First-principles data

A neutral Ga-on-Mo antisite in MoNi9Ga2 [P4/mmm] (48-atom cell) was studied in r2SCAN meta-GGA, where its DOS within ~0.4 eV of E_F equals 0.748 states/eV per atom.